Computed values

1. B2Al3N3P2 (R3m): vdW-DF-cx near-Fermi-level density of states (DOS, window half-width ≈ 0.2 eV) 0.111 states/eV per atom
2. Ni7Co (R-3m), on the lattice of Fe7Co: DFT (PBEsol) near-Fermi-level density of states (DOS, window half-width ≈ 0.2 eV) 1.586 states/eV per atom, spin polarization around the Fermi energy -71.68 %, max. atomic spin moment ms 1.928 μB
3. SrAu2Sn2 (P4/nmm): TPSS (remark: doubtful) near-Fermi-level density of states (DOS, window half-width ≈ 0.2 eV) 0.446 states/eV per atom
4. Ag2AuSb4 (C2/m), on the lattice of Ag2AuIn4: HSE06 hybrid DFT near-Fermi-level density of states (DOS, window half-width ≈ 0.2 eV) 0.370 states/eV per atom
5. TaRuCo2 (P4/mmm), -1.2% uniaxial strain along [100]: DFT-LDA near-Fermi-level density of states (DOS, window half-width ≈ 0.2 eV) 0.981 states/eV per atom, Fermi-surface average of vF 3.369 10⁵ m/s, strain energy 1.295 meV atom⁻¹, uniaxial normal stress (compression negative) -2.841 GPa
6. Zr3TaIn2C2 (P3m1): vdW-DF3-opt1 near-Fermi-level density of states (DOS, window half-width ≈ 0.2 eV) 0.351 states/eV per atom
7. MgIn2 (I4/mmm), +3% uniaxial strain along [110]: DFT (PBEsol) near-Fermi-level density of states (DOS, window half-width ≈ 0.2 eV) 0.440 states/eV per atom, Fermi-surface average of vF 11.18 10⁵ m/s, strain energy 0.839 meV atom⁻¹, uniaxial normal stress (compression negative) 0.708 GPa
8. simple cubic Bi: WC near-Fermi-level density of states (DOS, window half-width ≈ 0.2 eV) 0.538 states/eV per atom, Fermi-surface average of vF 17.16 10⁵ m/s
9. CsCl-type YP: rMS-RPBEl near-Fermi-level density of states (DOS, window half-width ≈ 0.2 eV) 0.368 states/eV per atom
10. Zr2Ru3CoSi2Ge (Amm2): SCAN near-Fermi-level density of states (DOS, window half-width ≈ 0.2 eV) 0.534 states/eV per atom
11. YHfN2 (R-3m): r2SCAN meta-GGA near-Fermi-level density of states (DOS, window half-width ≈ 0.2 eV) 0.213 states/eV per atom, Fermi-surface average of vF 9.133 10⁵ m/s
12. LaV2 (P6/mmm): r2SCAN meta-GGA (remark: not the ground state; doubtful) near-Fermi-level density of states (DOS, window half-width ≈ 0.2 eV) 1.723 states/eV per atom, Fermi-surface average of vF 2.556 10⁵ m/s
13. GaGeTe3 (P-31m): rev-vdW-DF2 near-Fermi-level density of states (DOS, window half-width ≈ 0.2 eV) 0.233 states/eV per atom
14. Ag6CdGe (P4/mmm): HSE06 hybrid DFT (remark: doubtful: the cells may differ in a second way, such as a distortion that only some of them made, so their differences needn't come from the stated change) near-Fermi-level density of states (DOS, window half-width ≈ 0.2 eV) 0.317 states/eV per atom
15. A15 Cr3Ge, +1% uniaxial strain along [111]: r2SCAN meta-GGA near-Fermi-level density of states (DOS, window half-width ≈ 0.2 eV) 0.722 states/eV per atom, strain energy 1.216 meV atom⁻¹, uniaxial normal stress (compression negative) 3.404 GPa
16. VPd5 (Cmmm), -2.4% biaxial strain in the (100) plane, other dimensions held: DFT (PBEsol) near-Fermi-level density of states (DOS, window half-width ≈ 0.2 eV) 0.994 states/eV per atom, spin polarization around the Fermi energy 11.30 %, max. atomic spin moment ms 0.234 μB, strain energy 25.34 meV atom⁻¹, mean in-plane stress σ∥ (positive = tensile) -12.62 GPa
17. IrCuO4 (Cmmm): revTPSS near-Fermi-level density of states (DOS, window half-width ≈ 0.2 eV) 0.549 states/eV per atom, spin polarization around the Fermi energy 30.43 %, max. atomic spin moment ms 0.353 μB
18. PtAlIn (P4/nmm), +1.5% uniaxial strain along [100]: DFT (PBEsol) near-Fermi-level density of states (DOS, window half-width ≈ 0.2 eV) 0.388 states/eV per atom, strain energy 1.494 meV atom⁻¹, uniaxial normal stress (compression negative) 1.556 GPa
19. V5MnFe4 (P4/mmm), +1.5% biaxial strain in the (001) plane: DFT (PBEsol) near-Fermi-level density of states (DOS, window half-width ≈ 0.2 eV) 1.201 states/eV per atom, spin polarization around the Fermi energy 55.68 %, max. atomic spin moment ms 0.914 μB, strain energy 4.725 meV atom⁻¹, mean in-plane stress σ∥ (positive = tensile) 4.320 GPa
20. Ta2V3W (R-3m), +2% biaxial strain in the (11-20) plane, other dimensions held: HSE06 hybrid DFT near-Fermi-level density of states (DOS, window half-width ≈ 0.2 eV) 0.314 states/eV per atom, strain energy 20.17 meV atom⁻¹, mean in-plane stress σ∥ (positive = tensile) 9.977 GPa
21. CoSn4 (Ccce): DFT (PBEsol) near-Fermi-level density of states (DOS, window half-width ≈ 0.2 eV) 0.403 states/eV per atom
22. PtSi (C2/m): N12 near-Fermi-level density of states (DOS, window half-width ≈ 0.2 eV) 0.254 states/eV per atom
23. BaSr2Hg4 (Immm): MS-B86bl near-Fermi-level density of states (DOS, window half-width ≈ 0.2 eV) 0.760 states/eV per atom
24. Cu3HgTe4 (P-43m): DFT-LDA near-Fermi-level density of states (DOS, window half-width ≈ 0.2 eV) 0.527 states/eV per atom